With DFT-r2SCAN, we obtain for Cu₅PtPd₂ in I4/mmm a formation energy of -0.12 eV atom⁻¹.
Calculations on Nb₂MnSrN₄ in Cmcm with DFT-r2SCAN yield a n(Mn 3d) per atom summed over filled states of 5.4, an occupied Mn 3d band centre relative to EF of -3.13 eV, a n(Nb 4d) per atom summed over filled states of 3.3, an occupied Nb 4d band centre relative to EF of -4.24 eV, a n(N 2p) per atom summed over filled states of 4.2 and an occupied N 2p band centre relative to EF of -4.85 eV.